SiI₃OCH₃ on Si-terminated NbSi₂(101̄2) with 11.7 O atoms per nm² preadsorbed, 1.53 nm² cell; rev-vdW-DF2 (remark: the surface itself rearranges; the layer has a lower arrangement that the search missed; may include a further rebuilding of the surface); internal C-H bond length of the adsorbate 1.10 Å; internal C-O bond length of the adsorbate 1.45 Å; internal O-Si bond length of the adsorbate 1.63 Å; maximum Si-I bond length within the adsorbate 2.49 Å
aqueous-phase rupture of the Ge–Si linkage in GeH₂(OH)-SiH₃, a cluster mimicking SiGe, by OH⁻ in the presence of N(CH₃)₄⁺, 3 further explicit waters, etchant at 1 mol/L, its parts already together, associative path; PBE0-D3(BJ)/SMD//B3LYP-D4 (remark: this method missed its lab check); Gibbs free energy of the reactant complex relative to the separated reactants at 25 °C 0.9 kJ mol⁻¹; Gibbs energy of activation for TS1 measured from the separated reactants (Ge-O formation and H transfer, 25 °C) 32.1 kJ mol⁻¹; G(first intermediate, adduct) − G(separated reactants) at 25 °C 29.4 kJ mol⁻¹; free energy of the second transition state (Ge–Si bond breaking) relative to the isolated reactants at 25 °C 85.8 kJ mol⁻¹; ΔG of the second intermediate vs. separated reactants (bond broken, new group bound to the center, 25 °C) 66.0 kJ mol⁻¹; Gibbs free energy of TS3 (H transfer) relative to the separated reactants at 25 °C 76.5 kJ mol⁻¹
gas-phase reaction AlCl₃ + CH₃SH → Al(CH₃S)Cl₂ + HCl; collision-limit rate theory on PW6B95-D3(BJ)//ωB97X-D3(BJ) (remark: the same calculation in ωB97M-V missed its lab check on rates; no saddle was found, and the real rate may be far lower); log10 k_∞ at 100 °C (upper limit, k_∞ in cm³ molecule⁻¹ s⁻¹) -16.0; log10 k_∞ at 200 °C (upper limit, k_∞ in cm³ molecule⁻¹ s⁻¹) -14.7; log10 k_∞ at 300 °C (upper limit, k_∞ in cm³ molecule⁻¹ s⁻¹) -13.8; log10 k_∞ at 400 °C (upper limit, k_∞ in cm³ molecule⁻¹ s⁻¹) -13.2
reaction [Ge(OH)₅]⁻ + C₆H₆O ⇌ [Ge(C₆H₅O)(OH)₄]⁻ + H₂O in aqueous solution, ligand, in any protonation state: phenolate; r2SCAN-D4/SMD//B3LYP-D4 with 12 explicit outer waters (remark: not checked against measurements, and ωB97M-V/SMD's mean absolute error on binding constants is 2.5 log units); log10 equilibrium constant (25 °C) 0.3